DFT results

Formula & Space group & System & Theory & Remark & Surface energy [J/m²] \\
\hline
InCdTiCl$_{6}$ & P312, #149 & (11-20) surface, 9.9 Å film & HSE & - & 0.12 \\
MnCo$_{4}$Al$_{5}$ & P4/mmm, #123 & (110) surface, 8.0 Å film & MACE-MPA-0 (machine-learned potential) & - & 2.00 \\
NbRhAu & I4mm, #107 & (110) surface, 11.9 Å film & r²SCAN & - & 1.61 \\
Ru$_{3}$CoNiAl$_{5}$ & P4mm, #99 & (110) surface, 6.3 Å film & HSE & doubtful: it includes the strain energy of another functional's geometry & 2.34 \\